| formula | case | theory | remark | core-level O 1s binding-energy shift (relative to its element's mean in the defect-free film) [eV] |
|---|---|---|---|---|
| amorphous InGaZnO₄ with a low mass density of 5.53 g cm⁻³ | O atom (neighbours Ga at 1.89 Å (which has 5 O), Zn at 1.94 Å (4 O), Zn at 1.95 Å (4 O); 2.92 Å from the defect) at interstitial H (charge -1; as H on metal; nearest metals Zn at 1.6 Å, Zn at 1.7 Å, In at 2.3 Å, Ga at 3.3 Å and Zn at 3.5 Å) | HSE06 ΔSCF on r²SCAN geometries | not checked against measurements; a learned potential made the glass; usually not the lowest form at this charge; without the cell's charged background, about 0.2 eV higher per unit of positive charge | -0.41 |